Simulation summary

We ran DFT-r2SCAN on the (F_N–Be_Ga) defect complex in wurtzite gallium nitride (P6_3mc) (charge -1, C1 but nearly Cs symmetry, local vibrational mode: the highest of 4) (remark: may lie within the host's longitudinal optical band) and found that its share of the mode's kinetic energy (on an N 1.75 Å from the defect's Be, the higher in share of 2 such) is 0.26, its share of the mode's kinetic energy (on an N 1.75 Å from the defect's Be, the lower in share of 2 such) is 0.21, its share of the mode's kinetic energy (on the defect's Be) is 0.18 and its share of the mode's kinetic energy (on an N 1.83 Å from the defect's Be) is 0.05.